According to r²SCAN+rVV10, KTlSe (Pmn21) has a magnetic moment per atom of 0.0 μB per atom.
According to phonons at Γ and the response to a field (r²SCAN+rVV10), LiZr2Ir2CuSn2 (R3m) (temperature: 600, bands: hse06, carriers: holes, doping: 19) has a total (electronic + ionic) dielectric constant passed to AMSET of 37.3 and an effective polar optical phonon energy of 18 meV.
According to r2SCAN, cubic Mg₃GaN (Pm-3m, cubic) (spin-orbit: if heavy) has a ρph(300 K) along the best-conducting direction (r2SCAN, SOC-corrected where applicable) of 13.40 μΩ-cm, a resistivity along the most resistive direction divided by that along the least resistive (r²SCAN, any spin-orbit correction included) of 1.00, a r2SCAN Ziman electron-phonon resistivity at 77 K, SOC-corrected where applicable of 1.64 μΩ-cm, a phonon-limited TCR at 300 K (r2SCAN, including any SOC correction) of 0.396 % per K, a Drude momentum relaxation time of electrons at 300 K in r2SCAN, with any spin-orbit coupling correction included of 14.6 fs and a Drude plasma energy at the r2SCAN level, with any correction for the spin-orbit interaction of 5.01 eV.
According to HSE06, triclinic Re₂PS₄I₂ (P-1, triclinic) has a calculated band-gap energy of 1.9 eV.
At the r²SCAN+rVV10 level, tetragonal YTe₂ (P4/nmm, tetragonal) (remark: with spin-orbit coupling) shows a ΔE vs. competing phases of 41 meV/atom.
According to r2SCAN, the (114) surface plane of tetragonal Pd₃Ag₂Au₃ (I-4m2, tetragonal) has an E_surf of 1.2 J/m2.
At the HSE06 level, MnPt3O8 (Pmc21) shows a calculated direct gap Eg^dir of 2.28 eV, a calculated Eg (with SOC) of 2.18 eV, a density of 9.69 g/cm3 and a ΔE vs. competing phases of 37 meV/atom.
At the r²SCAN+rVV10 level, the (100) surface plane of orthorhombic Y₂Bi₁₂O₁₄(TeO₃)₄Te₂S (Fmm2, orthorhombic) shows a VBM depth below vacuum of 3.9 eV.